| Formula | Space group | System | Method | Remark | Result |
|---|---|---|---|---|---|
| near-interface H-decorated C_Si defect in the polar-face SiO2/4H-SiC stack | - | 5.8 Å into the 4H-SiC from interface 1, the Si face, (0001), of 4H-SiC against SiO2 | HSE06 hybrid DFT | one site in one model; the passivant doesn't stay bonded at the defect; this method missed its lab check | +1/0 CTL referenced to the 4H-SiC VBM 1.50 eV; 0/-1 CTL referenced to the 4H-SiC VBM 2.75 eV |
| SiF2I2 adsorbed on Si-terminated CoSi2(111) | - | - | detailed balance with unit sticking on optB88-vdW//rev-vdW-DF2 | the same calculation in rev-vdW-DF2 missed its lab check on binding energies | lg(k_des/s⁻¹) at T = 200 °C 11.4; lg(k_des/s⁻¹) at T = 300 °C 12.3; lg(k_des/s⁻¹) at T = 400 °C 12.9 |
| wurtzite GaN with La on 8.33% of the cation sites | - | (0001) film at +1% biaxial strain, one quasi-random Ga44La4N48 cell, single domain | r2SCAN meta-GGA | not checked against measurements | C11 288 GPa; C12 114 GPa; C13 96 GPa; C33 320 GPa; C44 83 GPa |
| cubic Cu | Fm-3m, No. 225 | Cu-site Au at the energy barrier top for 1/6[11-2] shear on (111) | PBEsol on r2SCAN geometries | not checked against measurements | ΔE_seg (site adjacent to the fault plane, nearest position, negative = segregation favored) -0.068 eV |
| Na atom dissolved interstitially in amorphous Al2O3 | - | Fermi level at mid-gap | r2SCAN+rVV10 on r2SCAN geometries | not checked against measurements; a learned potential made the glass | thermodynamically stable charge state 1 e |
| hawleyite (CdS) | - | As(i) center | r2SCAN meta-GGA | - | QTAIM charge of the As atom with the defect in the +2 charge state 0.53 e; QTAIM charge of the As atom with the defect in the +1 charge state 0.27 e; QTAIM charge of the As atom with the defect in the 0 charge state -0.11 e |
| Os | P63/mmc | Ru migration by the vacancy mechanism, on Os's site, paired with a vacancy of Os | r2SCAN meta-GGA | not checked against measurements | migration barrier within the (001) plane 3.22 eV; Em (3D), upper bound 3.36 eV; E_saddle,max (solute hops) − E_min (solute–vacancy pair) 2.92 eV; solute–vacancy binding enthalpy at 0 K (positive when the pair is bound) 0.04 eV |
| an O vacancy near the interface of amorphous Al2O3 on amorphous InGa3Zn2O8 | - | 0.8 Å into the amorphous InGa3Zn2O8 from interface 2, at a site bonded to 1 Al + 2 Ga, Fermi level at the VBM of amorphous InGa3Zn2O8, against O2 molecules | HISS | one site in one model; not checked against measurements | formation energy of the 0 charge state 5.33 eV |
| a-InGaZnO (In:Ga:Zn = 10:1:1) | - | In atom (with a share of the trapped electrons; neighbours O at 2.10, 2.12, 2.15 and 2.28 Å; nearest metal In at 2.87 Å; 1.85 Å from the defect) at an O vacancy (charge 0; the missing O was bonded to 3 In; nearest metals In at 1.5 Å, In at 1.9 Å, In at 2.6 Å, In at 3.0 Å and In at 3.5 Å) | HSE06 on r2SCAN geometries | such values missed their lab check, which had only other elements; a learned potential made the glass | C_Q (e²qQ/h) of ¹¹⁵In 125 MHz; EFG asymmetry parameter η 0.55 |
| normal-density amorphous SiO2 generated by bond switching | - | one N2 molecule, at one cell's bottleneck, in a ring of 7 Si and 7 O atoms, centred 2.32 Å from the nearest atom of the undisturbed glass, closest contact N to O 2.53 Å | rev-vdW-DF2 on r2SCAN+rVV10 geometries | the same calculation in r2SCAN+rVV10 missed its lab check on average over such films; the glass is a bond-switching model | ETS − E_gas for permeation (TS: highest point of the easiest path through the glass, gas: free-gas reference state) 1.08 eV; diffusion activation energy ED (maximum along the most favourable pathway through the glass, measured from the most stable site) 1.35 eV |
| Al(CH3CH(CH2)CH3)2Br surface species on the Al-terminated (110) facet of γ-phase TiAl | - | - | RPBE//rev-vdW-DF2 | the same calculation in rev-vdW-DF2 missed its lab check; some starts fell apart, so it may be short-lived | adsorption energy E_ads (negative = bound) -0.11 eV; E_form using solid Al and HBr, CH4 and H2 gases as references 5.14 eV |
| amorphous Al2O3 with 7.2 OH per nm² | - | reaction [C4H9O3P]H* + Hf(NMe2)4 → [C4H9O3P]Hf(NMe2)3* + HNMe2 (Hf(NMe2)4 = tetrakis(dimethylamido)hafnium) at a full inhibitor layer of butylphosphonic acid (bound by BuPO3H2 + OH* → PC4H10O3* + H2O; 5.4 per nm²), 1.11 nm² cell | r2SCAN+rVV10 | not checked against measurements; one patch of a glass that a learned potential made; the reference layer relaxed to a lower form; the slab has a lower form; the top may be a constrained point on the way into the layer | ΔE‡ relative to the separated reactants 0.31 eV |
| F_i defect in amorphous In-Ga-Zn oxide, cation ratio In:Ga:Zn = 4:2:3 | - | at a site where it rests at charge -1 as a fluoride ion, with F bonded to In at 2.25 Å, In at 2.31 Å, In at 2.46 Å, Fermi level at the conduction band minimum, against ½F2 | HSE06 hybrid DFT | a learned potential made the glass; not checked against measurements; one site in one model | energy required to form the defect in charge state -1 -3.15 eV |
| cubic Mo3Al | Pm-3n, No. 223 | 0.2 at.% excess Mo | RPBE + dilute-defect thermodynamics | the same calculation in r2SCAN missed its lab check on diffusion in compounds; a lower path may exist | Q_eff for diffusion via divacancies at 300 °C, E_f + Em 6.75 eV |
| Σ29 (423)[11-2] symmetric tilt grain boundary in CsCl-type NiAl | - | - | RPBE | not checked against measurements | grain boundary formation energy 1.020 J/m² |
| GaN | - | Ge(N) center, net spin 0 μB at charge +5 and 1 μB at charge +4, in a metastable form at charge +4 | HSE06 hybrid DFT | it has rearranged away from the named sites; the same atoms are lower as another defect; one charge is never the lowest (negative U); an unsure charge correction | ΔQ in the one-dimensional configuration coordinate diagram (+5/+4) 4.92 amu^½ Å; max. atomic displacement, +5/+4 0.40 Å |
| In-Ga-O in the amorphous phase (In:Ga at. ratio 3:1) | - | O atom (bonded to 4 In; 3.57 Å from the defect) at an O vacancy (charge +2; the missing O was bonded to 4 In; nearest metals In at 2.3 Å, In at 2.3 Å, In at 2.5 Å, In at 3.0 Å and In at 3.2 Å) | r2SCAN meta-GGA | such values missed their lab check; a learned potential made the glass; includes a lasting rearrangement of the glass | ¹⁷O quadrupole coupling constant (C_Q) -2.80 MHz; EFG asymmetry parameter η 0.13 |
| m-HfO2 | - | Si(Hf) center, net spin 1 μB at charge -1 and 0 μB at charge -2 | r2SCAN meta-GGA | this method missed its lab check | (-1/-2) CTL above the VBM 4.33 eV; (-1/-2) CTL below the CBM 0.25 eV |
| amorphous Ga-Zn oxide (Ga:Zn = 1:2) | - | Ga atom (bonded to 5 O at 1.89 to 2.12 Å), defect-free, quenched sample 1 | r2SCAN meta-GGA | such values missed their lab check; a learned potential made the glass | C_Q (e²qQ/h) of ⁷¹Ga -23.6 MHz; EFG asymmetry parameter η 0.62 |
| gas-phase dissociative electron attachment e⁻ + WOCl4(PMe3) → WOCl4⁻ + PMe3 | - | - | B2GP-PLYP-D3(BJ)//ωB97X-D3(BJ) | not checked against measurements | reaction threshold energy from thermochemistry at 0 K -2.21 eV |
| a-InGaZnO4 cooled at a rate of 270 × 10¹² K/s | - | O atom (bonded to 1 In and 2 Ga; 3.65 Å from the defect) at interstitial H (charge -1; as H on metal; nearest metals In at 1.8 Å, In at 1.9 Å, In at 2.6 Å, Zn at 3.2 Å and In at 3.6 Å) | r2SCAN meta-GGA | not checked against measurements; a learned potential made the glass; usually not the lowest form at this charge; without the cell's charged background, about 0.2 eV higher per unit of positive charge; with the core hole its sign may differ | initial-state O 1s core-level binding energy shift relative to the O average in the defect-free film -0.03 eV; initial-state contribution to the O 1s binding energy shift, referenced to the same atom with no defect present -0.01 eV |
| 4H-type LaScO3 | - | stress-free | DFT (PBEsol) | not checked against measurements; the 4H hexagonal cell's phonons weren't tested | energy above the perovskite phase 562.9 meV per formula unit |
| gas-phase dissociative ionization e⁻ + Ni(NMe2)2 → Ni(NMe2) + NMe2⁺ + 2 e⁻ | - | - | r2SCAN-D4//ωB97X-D3(BJ) | not checked against measurements; a ground state's spin is unsure; the ion is taken intact, though it has a lower isomer | reaction threshold energy from thermochemistry at 0 K 11.53 eV |
| Ga2O3 (amorphous) | - | mean spectrum of 32 random O atoms, defect-free, 1 eV broadening, energy scale calibrated to ZnO's measured peak | r2SCAN with half a core hole | such values missed their lab check; a learned potential made the glass | O K-edge absorption threshold (taken at a cross-section of 0.25 Mb) 532.93 eV; O K-edge XAS centroid (528–548 eV) 539.45 eV; O K-edge XANES peak energy (peak 1 of 2) 535.0 eV; O K-edge XAS peak position (peak 2 of 2) 538.7 eV |
| Si dangling bond with two Si and one O back bonds near the Si(001)/Al2O3 interface | - | 0.6 Å into the Si from interface 1, the upper (001) face of Si against Al2O3, total charge 0, reaction: Si-H + H′2 → Si-H′ + HH′ | HSE06 + transition-state theory with a kT/h prefactor | one path at one site in one model; this method missed its lab check | log₁₀ of the forward reaction rate (s⁻¹) including zero-point energy at 125 °C -13.4; log₁₀ of the forward reaction rate (s⁻¹) including zero-point energy at 400 °C -2.4; common logarithm of the zero-point-corrected back-reaction rate in s⁻¹ at 125 °C -13.4; common logarithm of the zero-point-corrected back-reaction rate in s⁻¹ at 400 °C -2.4 |
| adsorbed cyclo[CH2CH2CH2CH2CH] on the Al-terminated Al3Ta(110) surface | - | - | optB88-vdW//rev-vdW-DF2 | the same calculation in rev-vdW-DF2 missed its lab check | ΔE_form (ref. CH4(g) and H2(g)) 3.47 eV |
| dissociation of adsorbed CH3NHC into adsorbed CH3NC and H on Co(0001) | - | - | rev-vdW-DF2 | - | breaking N-H bond distance at the TS 1.44 Å; magnitude of the TS imaginary frequency with the slab atoms held fixed 1323 cm^-1; net Bader charge of the adsorbate at the transition state -0.51 e; ZPVE correction to the forward barrier height -0.19 eV |
| bare W(110) surface | - | etch step XeF2(g) → F (on 1 W) + XeF (on 3 W) (XeF2 breaking its Xe-F bond), 1.13 nm² cell | rev-vdW-DF2//r2SCAN+rVV10 | not checked against measurements | reaction energy from the separated reactants to the product -3.22 eV |
| tetragonal GeSi3 | P-4m2, No. 115 | Ba(Ge) center, an ordered alloy | HSE06 hybrid DFT | a further charge may be stable; this method missed its lab check | max. stable charge state q 0.00 e |
| clean Ru(0001) vs. amorphous HfO2 with 6.7 OH/nm² | - | initial uptake of MoO2Cl2 after the inhibitor butylphosphonic acid (100 Pa; a layer with a one-molecule gap in each cell wherever it stays), precursor at 10 Pa | transition-state theory on rev-vdW-DF2//r2SCAN+rVV10 (no better than guessing on published processes) | this method missed its lab check on sticking probabilities; first steps on ideal surfaces, not a film's selectivity; one patch of a glass that a learned potential made; the limits are for a further step that takes 1 s or no time; this approach missed its lab check on selectivity; uptake on HfO2 is rough | lower limit of log10 of the uptake-rate ratio Ru(0001)/HfO2 at 250 °C 1.1; orders of magnitude by which uptake on Ru(0001) is faster than on HfO2 at 250 °C, upper limit 5.0 |
| one Ag atom adsorbed on 6% biaxially tensile-strained free-standing pristine monolayer h-BN | - | - | r2SCAN+rVV10 | this method missed its lab check | binding energy at the most stable site, relative to the free atom (positive = bound) 0.34 eV; penetration transition-state energy vs. free atom 5.69 eV; energy change on moving one Ag atom from the bulk to its most stable site 2.83 eV; transition-state energy for passing through the sheet, relative to bulk Ag 8.86 eV |
| tetragonal ZrTiAs | I4/mmm, No. 139 | r2SCAN structure | PBEsol + Boltzmann transport with a constant mean free path | the same calculation in r2SCAN missed its lab check; so anisotropic that a polycrystal's value can lie far from the mean | effective carrier density derived from the magnitude of the averaged Hall coefficient at 295 K 1.30 ×10²² cm⁻³; Hall mobility per nanometre of carrier mean free path (T = 295 K) 2.79 cm² V⁻¹ s⁻¹ |